Simulation summary

When CoPt4Ni3 (I4/mmm, tetragonal) (at 4.5 GPa) is calculated with WC, the density of states within about 0.2 eV of the Fermi level is 1.413 states/eV per atom, the spin polarisation near the Fermi level is -54.94 % and the largest spin moment on one atom is 1.864 μB.

We ran r²SCAN+rVV10 on La4Se3 (R-3m, rhombohedral) and found that its density of states within about 0.2 eV of the Fermi level is 0.879 states/eV per atom.

When Mn3CuAl4 (Pmmm, orthorhombic) is calculated with LDA, the density of states within about 0.2 eV of the Fermi level is 0.857 states/eV per atom, the spin polarisation near the Fermi level is -53.69 % and the largest spin moment on one atom is 1.766 μB.

We ran SOGGA on ScRhSnAl4 (P4/mmm) (-1% biaxial strain in the (100) plane) and found that its density of states within about 0.2 eV of the Fermi level is 0.338 states/eV per atom, its energy relative to the unstrained cell is 2.667 meV/atom and its mean in-plane stress, positive in tension is -2.396 GPa.